HfPo (P63/mmc), neutral Hf vacancy, 36-atom cell, Hf-rich by PBEsol -> defect formation energy -1.2 eV
HfPt2NiSi4 (Pm), neutral hafnium-on-nickel antisite (Hf_Ni), 32-atom supercell, referenced to the pure elements by HSE06 (remark: doubtful: it includes the strain energy of another functional's geometry) -> defect formation energy 1.0 eV
Sc6NiGa2 (P-62m), neutral Sc vacancy (14-fold site), 27-atom cell, from the pure elements by HSE06 (remark: doubtful: it includes the strain energy of another functional's geometry) -> defect formation energy 2.2 eV
V2SnO6 (P-31m), neutral vanadium vacancy defect (Va_V), 27-atom supercell, referenced to the pure elements by r2SCAN -> defect formation energy 4.9 eV
MgCdZnSe3 (P3m1), neutral magnesium vacancy defect (Vac_Mg) (site 2 of 2), 48-atom supercell, referenced to the pure elements by r2SCAN -> defect formation energy 5.3 eV
Pb8Se3Te5 (Pmm2), neutral tellurium vacancy defect (Vac_Te) (site 3 of 3), 32-atom supercell, referenced to the pure elements by r2SCAN -> defect formation energy 2.4 eV
Cd3SnSe4 (P4/mmm), neutral tin-on-cadmium antisite (Sn_Cd) (site 2 of 2), 32-atom supercell, referenced to the pure elements by PBEsol -> defect formation energy 0.1 eV
Sr2LaMn2O7 (I4mm), neutral oxygen vacancy defect (Vac_O) (site 2 of 5), 48-atom supercell, referenced to the pure elements by r2SCAN -> defect formation energy 3.4 eV
ZrTiNbN3 (C2/c), neutral zirconium-on-niobium antisite (Zr_Nb), 36-atom supercell, referenced to the pure elements by r2SCAN -> defect formation energy -1.5 eV
Ba3ZrTa2O9 (P4/mmm), neutral zirconium self-interstitial (Zr_i), 30-atom supercell, referenced to the pure elements by WC (remark: doubtful: it includes the strain energy of another functional's geometry) -> defect formation energy 6.9 eV
Y2PtZn3 (Pmm2), neutral Zn vacancy (next to 3 Zn), 24-atom cell, from the pure elements by PET-OMat-S (machine-learned potential) -> defect formation energy 1.3 eV
Nb2VMo (Fm-3m), neutral molybdenum-on-vanadium antisite (Mo_V), 32-atom supercell, referenced to the pure elements by OFR2 (remark: doubtful: it includes the strain energy of another functional's geometry) -> defect formation energy -0.4 eV
Y6Se2S3 (P-1), neutral Y vacancy (next to 3 S and 3 Se), 33-atom cell, from the pure elements by r2SCAN+D3(BJ) -> defect formation energy 1.6 eV
Ta3Nb2Au (P4/mmm), neutral Nb-on-Ta antisite (next to 4 Au, 4 Nb and 6 Ta), 24-atom cell, from the pure elements by TPSS (remark: doubtful: it includes the strain energy of another functional's geometry) -> defect formation energy 0.0 eV
Sc5TiAs6 (C2/m), neutral scandium vacancy defect (Vac_Sc) (site 2 of 3), 36-atom supercell, referenced to the pure elements by LDA (remark: doubtful: it includes the strain energy of another functional's geometry) -> defect formation energy 4.8 eV
In3GaAl2P6 (Pm), neutral gallium-on-aluminum antisite (Ga_Al) (site 1 of 2), 24-atom supercell, referenced to the pure elements by HSE06 (remark: doubtful: it includes the strain energy of another functional's geometry) -> defect formation energy 0.5 eV
NbSn2S6 (R-3), neutral Sn-on-Nb antisite, 36-atom cell, from the pure elements by vdW-DF (remark: doubtful: it includes the strain energy of another functional's geometry) -> defect formation energy 2.5 eV
HfRh3B (Pm-3m), neutral Rh vacancy, 35-atom cell, from the pure elements by PBEsol -> defect formation energy 0.5 eV
KNa2PO3S (Cm), neutral sulfur-on-phosphorus antisite (S_P), 32-atom supercell, referenced to the pure elements by PBEsol -> defect formation energy 4.6 eV
Ba2In3Ga4Sn (P-4m2), neutral indium-on-gallium antisite (In_Ga) (site 3 of 3), 30-atom supercell, referenced to the pure elements by r2SCAN -> defect formation energy 0.1 eV
CaMgSn6 (P4/mmm), neutral calcium-on-magnesium antisite (Ca_Mg), 32-atom supercell, referenced to the pure elements by r2SCAN -> defect formation energy -1.9 eV
W7MoN8 (P2), neutral molybdenum-on-tungsten antisite (Mo_W) (site 3 of 4), 32-atom supercell, referenced to the pure elements by PBEsol -> defect formation energy -0.5 eV
Sr4RuFeO8 (Cmmm), neutral oxygen vacancy defect (Vac_O) (next to 1 Ru), 28-atom supercell, referenced to the pure elements by r2SCAN -> defect formation energy 4.4 eV
Y3FeAl3Sn2 (P-62m), neutral iron-on-tin antisite (Fe_Sn), 27-atom supercell, referenced to the pure elements by r2SCAN (remark: doubtful: the cells may be in different spin or electronic states, so their differences needn't come from the stated change) -> defect formation energy 2.2 eV